Calculated properties

formula & space group & case & method & remark & result \\
\hline
Ga2BPAs2 & Imm2 & +2% biaxial strain in the (001) plane & GW (G0W0@r²SCAN) & - & theoretical Eg^dir 1.318 eV \\
Hf2C & P-3m1, trigonal & - & PET-MAD-S 1.6 (machine-learned potential) & - & E_form -0.77 eV/atom \\
Be3Zn3SeTe5 & P3m1, trigonal & - & HSE06 & - & electron effective mass 0.22 m_e \\
GeSe & P63/mmc, hexagonal & at 1 GPa & WC & - & density of states N(E) averaged over approximately EF ± 0.2 eV 0.159 states/eV per atom; Fermi velocity averaged over the Fermi surface 6.437 10⁵ m/s \\
CoNi2In & P4/mmm, tetragonal & - & MS-B86bl & - & density of states N(E) averaged over approximately EF ± 0.2 eV 0.808 states/eV per atom; Fermi velocity averaged over the Fermi surface 3.427 10⁵ m/s; spin polarization P close to the Fermi level -43.09 %; largest local spin magnetic moment μ_spin 1.995 μ_B \\
MgFe2B2 & I4/mmm, tetragonal & - & r²SCAN & not the ground state; doubtful & bulk modulus B 180 GPa \\
BNH5Br & Cmc21, orthorhombic & with the lattice vectors of BNH5Cl & rev-vdW-DF2 & - & median photon energy hν for optical transitions 9.156 eV \\
Cu2InNiF8 & Cmmm, orthorhombic & - & rev-vdW-DF2 & doubtful: the cells may be in different spin or electronic states, so their differences needn't come from the stated change & total magnetic moment per atom 0.25 μ_B/atom \\
Hf2Ir2CoNiAl2 & P-4m2 & -2% uniaxial strain along [100] & PBEsol & - & mean atomic volume 14.5 Å3/atom \\
Fe2Mn & C2/m, monoclinic & +3% uniaxial deformation along [010], cell otherwise fixed & PBEsol & - & total magnetic moment per atom 0.00 μ_B/atom \\
Sc3N & R-3c, rhombohedral & (10-10) in-plane biaxial strain of -1% & SevenNet-0 (machine-learned potential) & - & mean atomic volume 18.3 Å3/atom \\
InAlPAs & P3m1, trigonal & - & PET-MAD-S 1.6+D3(BJ) (machine-learned potential) & - & bulk modulus B 68 GPa \\
LaLuCl2Br4 & C2, monoclinic & - & B1WC & doubtful: the step to a band edge, which was taken from another method's bands, may not hold here & theoretical electronic band gap 5.39 eV \\
Pb5S2SeTe2 & I4mm & +3% biaxial strain in the (110) plane & r²SCAN & - & ΔE vs. the undeformed cell 14.21 meV atom⁻¹; average in-plane stress (tensile positive) 2.251 GPa \\
ilmenite-type ZnGeO3 & R-3 & - & r²SCAN & - & theoretical Eg^dir 3.279 eV \\
RhPd & I41/amd & +3% uniaxial strain along [001] & r²SCAN & - & density of states N(E) averaged over approximately EF ± 0.2 eV 1.701 states/eV per atom; Fermi velocity averaged over the Fermi surface 3.061 10⁵ m/s; ΔE vs. the undeformed cell 7.992 meV atom⁻¹; applied uniaxial stress (σ > 0 for tension) 5.909 GPa \\
NaAuO2 & Cmcm, orthorhombic & +2% axial strain in the [010] direction & HSE06@PBE & - & theoretical electronic band gap 2.89 eV \\
In2Ga2SbTe3 & Imm2 & - & PBEsol & - & density of states N(E) averaged over approximately EF ± 0.2 eV 0.346 states/eV per atom \\
BaSrBi4O12 & C2/m, monoclinic & (001) in-plane biaxial strain of +0.8% & optPBE-vdW & doubtful & mh* (harmonic average over directions) 4.160 m_e \\
KMg4Bi3 & R-3m & - & MACE-MPA-0 (machine-learned potential) & - & Voigt–Reuss–Hill shear modulus 10.69 GPa; modulus of elasticity (Hill average) 27.31 GPa; stiffness matrix element C11 42.13 GPa; stiffness matrix element C12 19.40 GPa; stiffness matrix element C13 10.00 GPa; stiffness matrix element C33 28.12 GPa \\
EuPtAl2 & R-3m, rhombohedral & - & r²SCAN & - & E − E(Cmcm) 74.37 meV atom⁻¹; ν (Hill average) 0.246; longitudinal acoustic velocity (polycrystalline average) 4.121 km s⁻¹; shear sound speed (polycrystalline) 2.393 km s⁻¹; Debye temperature from elastic constants 283.4 K \\
PtPd2Al & P4/mmm & - & LAK & - & E_form -0.56 eV/atom \\
Ti3Ga2 & P4/mbm, tetragonal & - & r²SCAN & - & density of states N(E) averaged over approximately EF ± 0.2 eV 1.167 states/eV per atom \\
Ta3RhFe2Al3 & P-62m, hexagonal & - & MACE-MPA-0 (machine-learned potential) & - & E_form -0.39 eV/atom \\